DFT-r2SCAN run on CaZn2F6 (P-31m) finished: formation energy = -3.1 eV per atom
DFT-r2SCAN run on La3NiPt (R3) finished: formation energy = -0.6 eV per atom
DFT-r2SCAN run on ε-FeSi (P213), no spin finished: formation energy = -0.3 eV per atom; vs experimental value: FeSi (P213): formation enthalpy -19 kcal/mol (298 K)
r2SCAN+rVV10 run on GeI3Br4 (Amm2) finished: formation energy = -0.4 eV per atom
DFT-r2SCAN run on NbMo2Tc (Pmmm), no spin finished: formation energy = -0.1 eV per atom
DFT-r2SCAN run on NbSn2 (P6_222) finished: formation energy = -0.1 eV per atom
r2SCAN+rVV10 run on brownmillerite Sr2In2O5 (Ima2) finished: formation energy = -2.4 eV per atom
r2SCAN+rVV10 run on Nb5Be2Sb (I4/mcm) finished: formation energy = -0.3 eV per atom
DFT-HSE06 run on CaZn2N2 (P-3m1) finished: formation energy = -0.4 eV per atom
DFT-r2SCAN run on NiAs-type BaO finished: formation energy = -2.7 eV per atom; vs experimental value: BaO (Fm-3m): formation enthalpy -553.5 kJ/mol
DFT-r2SCAN run on Y6As5Se (C2/m) finished: formation energy = -1.9 eV per atom
r2SCAN+rVV10 run on Tl2BeCl4 (P2_1/m) finished: formation energy = -1.5 eV per atom
DFT-r2SCAN run on MgAl2O4 (P2_1/c) finished: formation energy = -3.1 eV per atom; vs experimental value: MgAl2O4 (spinel, Fd-3m): formation enthalpy -2299.9 kJ/mol
r2SCAN+rVV10 run on Ti2SbS6 (C2/m) finished: formation energy = -1.1 eV per atom
DFT-r2SCAN run on LaMgAuP2 (P3m1) finished: formation energy = -1.1 eV per atom
DFT-r2SCAN run on RhIr3 (P-6m2) finished: formation energy = 0.1 eV per atom
DFT-r2SCAN run on Cu16MnMo7O32 (P1) finished: formation energy = -1.3 eV per atom
DFT-r2SCAN run on HfTa4As4 (I4/m) finished: formation energy = -0.6 eV per atom
DFT-r2SCAN run on Zr5Al3N (P63/mcm) finished: formation energy = -0.8 eV per atom
DFT-HSE06 run on calcite-type GaBO3 (R-3c) finished: formation energy = -2.2 eV per atom
DFT-r2SCAN run on SrTe3O8 (P42/m) finished: formation energy = -1.6 eV per atom
DFT-r2SCAN run on Ba4Mo3O10 (P2_1), no spin finished: formation energy = -2.6 eV per atom
r2SCAN+rVV10 run on Ta4MoS10 (Cmcm) finished: formation energy = -1.2 eV per atom
HSE06+D3 run on CrW7S16 (P-6m2) finished: formation energy = -0.8 eV per atom
DFT-r2SCAN run on Sc3GaO6 (P1) finished: formation energy = -3.4 eV per atom
r2SCAN+rVV10 run on Zr4BN3 (R-3m) finished: formation energy = -1.7 eV per atom
DFT-r2SCAN run on SmZnGe (P6_3/mmc) finished: formation energy = -0.8 eV per atom
DFT-r2SCAN run on Sr2InRuO6 (P2_1/c) finished: formation energy = -2.2 eV per atom
DFT-r2SCAN run on zircon-type ScAsO4 (I4_1/amd) finished: formation energy = -2.5 eV per atom
r2SCANh run on LuGa7Al8As8P8 (P1) finished: formation energy = -0.6 eV per atom
r2SCAN+rVV10 run on MgCd2SeS2 (Cc) finished: formation energy = -1.0 eV per atom
DFT-PBEsol run on Hf4BN3 (Pm-3m) finished: formation energy = -1.6 eV per atom